DFT results

Q: What does r2SCAN give for Ga7AlSb8 (F-43m)?
A: The average volume per atom is 28.9 Å^3/atom.